First-principles data

Calculations on a neutral V-on-W antisite (site 2 of 2) in W2V2S7Se in P3m1 (36-atom cell, from the pure elements) with TM (remark: doubtful: it includes the strain energy of another functional's geometry) yield an E_f of -0.1 eV. With r2SCAN meta-GGA, we obtain for the neutral Au_Cu defect (next to 1 Au and 11 Cu) in orthorhombic Cu4Au in Immm (35-atom cell, Cu-rich) an E_f of -0.1 eV. Calculations on the neutral Ir_Hf defect in tetragonal Ir3FeHf4 in I4/mmm (32-atom cell, from the pure elements) with PET-OMat-S (machine-learned potential) yield an E_f of 1.5 eV. With DFT (PBEsol), we obtain for the neutral V_As defect (site 2 of 2) in trigonal Al3N2As in P3m1 (48-atom cell, from the pure elements) an E_f of -0.8 eV. With DFT (PBEsol), we obtain for the neutral V_Mn defect in monoclinic Zn2MnO3 in Cc (36-atom cell, from the pure elements) (remark: doubtful: it relaxed to a cell whose proportions differ from the given one's by over 8%) an E_f of 2.4 eV. With r2SCAN meta-GGA, we obtain for the neutral O_i defect in rhombohedral NiBaSe2O8 in R-3 (36-atom cell, from the pure elements) an E_f of 2.4 eV. With r2SCAN+SOC, we obtain for the neutral V_Pd defect (12-fold site) in tetragonal SnPd5Y in P4/mmm (28-atom cell, from the pure elements) an E_f of 1.8 eV. Calculations on the neutral V_Ge defect (site 5 of 5) in rhombohedral Ge13Si in R3 (42-atom cell, Si-rich) with DFT-LDA (remark: doubtful: it includes the strain energy of another functional's geometry) yield an E_f of 2.7 eV. With MACE-MPA-0 (machine-learned potential), we obtain for a neutral O interstitial in SrBeAsH in P4/nmm (32-atom cell, from the pure elements) an E_f of -3.7 eV. With r2SCAN meta-GGA, we obtain for the neutral V_Ge defect (site 5 of 8) in monoclinic Ge4Si in Cm (50-atom cell, Ge-rich) an E_f of 3.3 eV. Calculations on the neutral V_Sn defect (site 2 of 6) in orthorhombic Si7GeSn6 in Imm2 (28-atom cell, from the pure elements) with optB88-vdW (remark: doubtful: it includes the strain energy of another functional's geometry) yield an E_f of 1.1 eV. With TM, we obtain for the neutral Ni_Si defect in tetragonal Al4NiY2Si2 in I4/mmm (36-atom cell, from the pure elements) (remark: doubtful: it includes the strain energy of another functional's geometry) an E_f of 0.5 eV. Calculations on the neutral v_S defect (next to 4 Co) in rhombohedral VNiCo4S8 in R3m (28-atom cell, from the pure elements) with DFT (PBEsol) yield an E_f of 2.9 eV. Calculations on a neutral Ca vacancy (10-fold site) in Ca5Ag in C2/m (36-atom cell, Ag-rich) with DFT (PBEsol) yield an E_f of 1.0 eV. Calculations on the neutral V_Ga defect (site 2 of 4) in tetragonal Ga9In2Ag in P4/mmm (24-atom cell, from the pure elements) with r2SCAN-L (remark: doubtful: it includes the strain energy of another functional's geometry) yield an E_f of -0.3 eV. With r2SCAN+D3(BJ)-ATM, we obtain for the neutral V_Sn defect (next to 1 C) in monoclinic Sn3Si3CGe5 in Cm (36-atom cell, from the pure elements) an E_f of 2.5 eV.